p(2×2)-O/Ir(111) (0.25 ML, fcc hollow), surface Ir atom (bonded to 9 Ir, and to Br of the adsorbate; 1.2 Å below the adsorbate-free surface's top heavy atom; one of 2 alike) beside intact adsorbed TiBr4, adsorbed at a surface density of 0.98 × 10¹⁴ per cm² by r2SCAN+rVV10 (remark: at best metastable, as a reacted form is lower; a bond of the surface opens) → shortest Ir–Ir bond length 2.67 Å, longest Ir–Ir bond 2.76 Å, length of the Ir-Br bond to the adsorbed species 2.53 Å